Calculated properties

Formula & System & Theory & Remark & Y–C interatomic distance (3 closest C neighbours) [angstrom] & Longitudinal force constant Φ$_{L}$(Y–C) for the 3 C atoms nearest to Y [eV/Å²] & Separation between yttrium and its 4th closest neighboring carbon atom [angstrom] & Spring constant along the line from yttrium to the 4th closest carbon atom [eV/Å²] \\
\hline
4H-silicon carbide & $\mathrm{Y_{Si}}$ defect, 4H polytype, quasi-cubic (k) Si site, charge -1 & HSE & from a small supercell, whose images affect the defect strongly & 2.18 & 13.2 & 2.22 & 11.2 \\